Simulation summary

Q: What does r2SCAN on HSE06 geometries give for the P-As pair (P<sub>N</sub>–As<sub>N</sub>) in gallium(III) nitride (charge +1, spin 1/2, about C1 symmetry, nucleus: Ga with 3 N at 1.92 to 1.93 Å and 1 P at 2.28 Å, 5.04 Å from the atom with the most spin) (remark: the isotropic part lacks core polarization; in a test radical the isotropic part was over 25% off the all-electron value)?
A: The ⁶⁹Ga isotropic hyperfine coupling is 76.6 MHz and the anisotropic part (A∥ − a<sub>iso</sub>)/2 of the ⁶⁹Ga hyperfine interaction is 21.4 MHz.